First-principles data

We ran SevenNet-l3i5 (machine-learned potential) on CaFeIrGe2 (#119) and found that its bulk modulus is 89 GPa.

We ran hybrid DFT (HSE06) on SrNiF6 (#148) and found that its bulk modulus is 16 GPa.

We ran PET-OMat-S (machine-learned potential) on CaFeBi2O6 (#146) and found that its bulk modulus is 107 GPa.

When Ta2NbGa2 (#127) is calculated with hybrid DFT (HSE06), the bulk modulus is 196 GPa.